Calculated properties

With RPBE, we obtain for LiBiHfZrO₆ (I4̄, tetragonal) a mh* (harmonic average over directions) of 1.547 m₀.
Calculations on Ga3AlP3As (Cm) (-1.5% biaxial strain in the (010) plane) with GLLB-SC yield a mh* (harmonic average over directions) of 0.245 m₀.
With PBEsol, we obtain for Ge₂SbS₂I₃ (Cmcm, orthorhombic) (pressure: 1 GPa) (remark: doubtful) a mh* (harmonic average over directions) of 1.397 m₀.
With PBE, we obtain for Lu2Si2O7 (C2/m) (+3% biaxial strain in the (001) plane) a mh* (harmonic average over directions) of 2.012 m₀ and a mean in-plane normal stress in the tension-positive convention of 6.244 GPa.